H$_{2}$_ad on the IrAl(110) facet terminated by both Al and Ir and already bearing Cl adatoms at an areal density of 8.8 nm⁻², slab area 1.02 × 10⁻¹⁴ cm² per cell / rev-vdW-DF2 (remark: this method missed its lab check on clean surfaces) / chemisorption or physisorption energy (negative if bound) -0.05 eV
TaCl$_{5}$ adsorbate on Al-terminated Al$_{3}$Ta(110) bearing 7.2 Cl atoms nm⁻², slab area 1.4 × 10⁻¹⁴ cm² per cell / RPBE//rev-vdW-DF2 (remark: the same calculation in rev-vdW-DF2 missed its lab check on clean surfaces; the surface itself rearranges; the layer rearranges into a lower form than its reference; may include a further rebuilding of the surface) / chemisorption or physisorption energy (negative if bound) 0.30 eV
Sc(Me-amd)3 adsorbed on Al/Sc-terminated Al3Sc(111) precovered with 2.0 Me-amd per nm², 2.03 nm² cell, Me-amd: N,N'-dimethylacetamidinate / RPBE//rev-vdW-DF2 (remark: the same calculation in rev-vdW-DF2 missed its lab check on clean surfaces) / chemisorption or physisorption energy (negative if bound) 0.53 eV
TiN(111) with a full layer of F in place of the next N layer, with adsorbed ZrCl$_{4}$, non-dissociative adsorption, θ = 1.08 nm⁻² / vdW-DF2 (remark: not checked against measurements; an idealized termination; at best metastable, as a reacted form is lower in r2SCAN+rVV10) / E$_{slab}$+ads − E$_{slab}$ − E$_{ads}$,free -0.42 eV
SiH$_{3}$CH$_{3}$ on EtCp-covered Co/Si-terminated CoSi(100) (1.9 EtCp per nm²), slab area 1.56 × 10⁻¹⁴ cm² per cell / RPBE//rev-vdW-DF2 (remark: the same calculation in rev-vdW-DF2 missed its lab check on clean surfaces; it may split as it lands) / chemisorption or physisorption energy (negative if bound) -0.25 eV
Rh(CH2CHCH2)(CO)2 adsorbed on Si-terminated MnP-type RhSi(011) (axes b < a < c) precovered with 7.6 Cl per nm², 1.58 nm² cell / optB88-vdW//rev-vdW-DF2 (remark: the same calculation in rev-vdW-DF2 missed its lab check on clean surfaces; the layer rearranges into a higher form than its reference, and a lower one may exist) / chemisorption or physisorption energy (negative if bound) -1.08 eV / E$_{ads}$ − E$_{ads}$(clean surface), positive if weaker 1.65 eV
GaMe3 adsorbed on GaN(0001), with H on three in four of the top Ga atoms, non-dissociative adsorption, θ = 0.95 nm⁻² / rev-vdW-DF2//r2SCAN+rVV10 (remark: not checked against measurements; the slab has an unscreened polarization field; at best metastable, as a reacted form is lower in r2SCAN+rVV10; a bond of the surface opens) / E$_{slab}$+ads − E$_{slab}$ − E$_{ads}$,free -0.83 eV
SiH$_{3}$CH$_{3}$ adsorbed on Si-terminated tetragonal MoSi$_{2}$(112) precovered with 1.8 C$_{6}$H$_{6}$ per nm², slab area 1.65 × 10⁻¹⁴ cm² per cell / r2SCAN+rVV10//rev-vdW-DF2 (remark: the same calculation in rev-vdW-DF2 missed its lab check on clean surfaces) / chemisorption or physisorption energy (negative if bound) -0.40 eV
SiH$_{2}$I$_{2}$ on IrSi(011) (axes b < a < c), Si termination, precovered with 19.1 Ir per nm², slab area 1.57 × 10⁻¹⁴ cm² per cell / r2SCAN+rVV10//rev-vdW-DF2 (remark: the same calculation in rev-vdW-DF2 missed its lab check on clean surfaces; it may split as it lands) / chemisorption or physisorption energy (negative if bound) -1.84 eV
acetylacetone (enol) adsorbed on fluorinated bixbyite Y2O3(111), with 9.3 F per nm², non-dissociative adsorption, θ = 0.52 nm⁻² / ωB97M-V//r2SCAN+rVV10 (remark: not checked against measurements; one of several forms of this termination; at best metastable, as a reacted form is lower in r2SCAN+rVV10) / E$_{slab}$+ads − E$_{slab}$ − E$_{ads}$,free -1.52 eV
AlCl$_{3}$ on AlCl/Ir(111) at a precoverage of 4.8 AlCl/nm², slab area 1.03 × 10⁻¹⁴ cm² per cell / rev-vdW-DF2 (remark: this method missed its lab check on clean surfaces; an adsorbed state may be short-lived) / chemisorption or physisorption energy (negative if bound) -2.10 eV / E$_{ads}$ − E$_{ads}$(clean surface), positive if weaker -0.04 eV
SiCl4 adsorbed on Si-terminated tetragonal WSi2(112) precovered with 8.0 Cl per nm², 1.24 nm² cell / optB88-vdW//rev-vdW-DF2 (remark: the same calculation in rev-vdW-DF2 missed its lab check on clean surfaces; the surface itself rearranges; the layer has a lower arrangement that the search missed; may include a further rebuilding of the surface) / chemisorption or physisorption energy (negative if bound) -0.48 eV / E$_{ads}$ − E$_{ads}$(clean surface), positive if weaker 0.04 eV
Al(CH$_{3}$)Cl$_{2}$ adsorbed on the ZrAl$_{3}$(110) surface, D0₂₃ structure, Al-terminated / r2SCAN+rVV10//rev-vdW-DF2 (remark: the same calculation in rev-vdW-DF2 missed its lab check) / chemisorption or physisorption energy (negative if bound) -2.04 eV / formation energy (reference phases: Al(s), CH$_{4}$(g), HCl(g), H$_{2}$(g)) -3.59 eV
octafluorocyclobutane adsorbed on amorphous Al2O3 with 7.2 F per nm², coverage 0.90 per nm², intact / HSE06-D3//r2SCAN+rVV10 (remark: not checked against measurements; one small patch, and a learned potential made the glass; the surface is metastable, as it has a lower form) / E$_{slab}$+ads − E$_{slab}$ − E$_{ads}$,free -0.43 eV
SiH2(NHtBu)2 adsorbed on bare MgO(100), coverage 0.71 per nm², intact / RPBE-D3//r2SCAN+rVV10 (remark: not checked against measurements) / E$_{slab}$+ads − E$_{slab}$ − E$_{ads}$,free -1.93 eV
benzene adsorbed on Si(111), with one H on each top Si atom, non-dissociative adsorption, θ = 0.87 nm⁻² / rev-vdW-DF2//r2SCAN+rVV10 (remark: not checked against measurements) / E$_{slab}$+ads − E$_{slab}$ − E$_{ads}$,free -0.33 eV